Computed values

## substitutional F at the O site in an amorphous SiO2 stack between TiN(001) electrodes with 1.7 extra O/nm², in a-SiO2, 9.0 Å from the outermost atomic plane of the electrode at interface 1, coordinated by 2 Si, 8.6×10¹³ cm⁻²
HSE06 results
remark: one site in one model; the defect moves or rebonds away from this site; not checked against measurements
formation energy at the metal gate Fermi level, chemical potentials from F2 and O2 molecules: 1.93 eV

## *H2O + *F → *HF + *OH on Rh(211)
rev-vdW-DF2 results
remark: this method missed its lab check; the saddle is mainly another motion than the bond's breaking
energy barrier measured from the isolated adsorbed reactants: 0.18 eV

## bare Mo(110), reaction MoO2Cl2 → MoO2Cl* + Cl* at a full inhibitor layer of isopropanol (bound by iPrOH → C3H7O* + ½ H2; 3.9 per nm²), 1.54 nm² cell
r²SCAN+rVV10 results
remark: not checked against measurements; the inhibitors move aside, over an unknown barrier
E(adsorbed products) − E(separated reactants): -4.48 eV

## reaction Ni(tmeda)* → Ni(CH3N(CH2)CH2CH2N(CH3)CH3)* + H* on Ni/Si-terminated NiSi(111), tmeda: tetramethylethylenediamine
RPBE//rev-vdW-DF2 results
activation energy from the adsorbed reactant: 1.16 eV